When PbHg3S2Te2 [Amm2] is calculated with DFT (PBEsol), the speed of sound (shear waves, polycrystal) is 1.301 km/s and the θD from elastic constants is 140.2 K. We ran r2SCAN meta-GGA on Ba2Cd2Au4ZnAg [C222, orthorhombic] and found that its bulk elastic modulus is 59 GPa. When CuScCl4 [I-4, tetragonal] is calculated with HSE06 hybrid DFT, the mean atomic volume is 29.8 Å³ per atom. When Na2SrPbCl6 [R3, rhombohedral] is calculated with r2SCAN meta-GGA (remark: without LO-TO splitting), the top zone-centre optical mode is 221 cm^-1. We ran DFT (PBEsol) on CsKS [R-3m, rhombohedral] and found that its formation energy per atom is -1.06 eV per atom. We ran SevenNet-l3i5 (machine-learned potential) on NbVMo4 [Cmmm] and found that its formation energy per atom is -0.07 eV per atom. We ran HSE06 hybrid DFT on InAl4N2As3 [R3m] and found that its N(E) within ~0.2 eV of EF is 0.053 states/eV per atom. When Co4P4SeS3 [R3, rhombohedral] is calculated with DFT (PBEsol), the CBM effective mass is 1.83 m0. When LaAgAl6 [P4/mmm, tetragonal] is calculated with r2SCAN+SOC, the mean atomic volume is 20.3 Å³ per atom. We ran WC on L12 Al3Y and found that its mean atomic volume is 18.9 Å³ per atom. When NaAgAl2S4 [I-4, tetragonal] (under biaxial strain of +2% in the (001) plane, other dimensions fixed) is calculated with HSE06 hybrid DFT, the mean nearest-neighbor separation is 2.386 Å, the minimum first-shell distance around Na is 2.768 Å and the longest center-to-vertex distance in the Na coordination polyhedron is 2.768 Å. When ScBiSe3 [P21/m] is calculated with DFT (PBEsol), the formation energy per atom is -1.02 eV per atom. We ran r2SCAN meta-GGA on AgIn2SbTe2 [I-4m2] and found that its min. optical phonon freq. at Γ (imag. as negative) is 29.78 cm^-1. We ran PBEsol+DMFT on ZrRuIrSi2 [I-4m2, tetragonal] and found that its largest screened d-shell local moment in the paramagnetic phase is 0.060 μB, its largest equal-time local magnetic moment of any d shell is 1.402 μB and its quasiparticle mass enhancement is 1.035. When TiMo3 [Fm-3m, cubic] is calculated with DFT (PBEsol) (remark: without LO-TO splitting), the top zone-centre optical mode is 299 cm^-1. We ran AM05 on IrAlS [Pmn21, orthorhombic] and found that its calculated band gap Eg is 0.50 eV. When Sb4Se3 [Pnma] is calculated with DFT-LDA, the formation energy per atom is -0.05 eV per atom. When Cu5Sn [C2/m, monoclinic] is calculated with r2SCAN meta-GGA, the average distance from the Cu site to its 12 nearest neighbors is 2.647 Å. We ran N12 on Na2CaSiSe4 [I-42m, tetragonal] and found that its hole conductivity effective mass (directional harmonic mean) is 0.760 m0, its elastic constant C11 is 44.71 GPa, its elastic constant C12 is 12.75 GPa, its elastic constant C13 is 19.02 GPa and its elastic constant C33 is 77.26 GPa. We ran r2SCAN meta-GGA on Mg4CuZn [I422, tetragonal] and found that its basal-plane ρe-ph at 300 K is 5.396 μΩ·cm, its phonon-induced electrical resistivity in the c direction at 300 K is 5.958 μΩ·cm, its electron-phonon coupling strength λ is 0.244 and its mean free path of electrons at 300 K is 22.35 nm. When HgAl2Se2Te2 [C2] is calculated with HSE06 hybrid DFT, the calculated band gap Eg is 1.93 eV. When InAl2GaAsBi3 [Pm, monoclinic] is calculated with DFT (PBEsol), the mean atomic volume is 30.8 Å³ per atom. We ran r2SCAN meta-GGA on BeZn4S4Se [R3m, rhombohedral] and found that its hole conductivity effective mass (directional harmonic mean) is 0.451 m0. When K2MoOF5 [I4mm, tetragonal] is calculated with WC, the formation energy per atom is -2.63 eV per atom. When Sr2MnO2Cl2 [I4/mmm, tetragonal] (uniaxially strained by -1.6% along [001]) is calculated with DFT-LDA, the total magnetic moment per atom is 0.63 μ_B/atom. When LiYAuTl [F-43m, cubic] is calculated with PET-OMat-S (machine-learned potential), the isotropic aggregate VP is 3.338 km/s, the speed of sound (shear waves, polycrystal) is 1.775 km/s and the θD from elastic constants is 215.1 K. We ran r2SCAN meta-GGA on WRh4 [I4/m, tetragonal] and found that its mean atomic volume is 14.1 Å³ per atom. We ran rVV10 on LaPtIn3 [I4mm, tetragonal] (remark: doubtful: it includes the strain energy of another functional's geometry) and found that its formation energy per atom is -0.55 eV per atom. When Rb4AuBr3 [Cmmm, orthorhombic] is calculated with DFT (PBEsol), the θD from elastic constants is 122.7 K. When HfTiSe2Te2 [Pm, monoclinic] is calculated with r2SCAN meta-GGA, the calculated band gap Eg is 0.00 eV. When RuRhZnSn [F-43m, cubic] is calculated with HSE06 hybrid DFT, the mean atomic volume is 14.8 Å³ per atom. When HgZn5Se6 [P3m1] is calculated with PET-MAD-S 1.6+D3(BJ) (machine-learned potential), the formation energy per atom is -0.74 eV per atom.